DFT results

- AlPS2Se2 [C2]: r²SCAN mean distance from the Al site to its 4 nearest neighbours 2.342 Å
- Al2SSe2 [#9], in the unit cell of Ga2SSe2: r²SCAN mean distance from the Al site to its 4 nearest neighbours 2.372 Å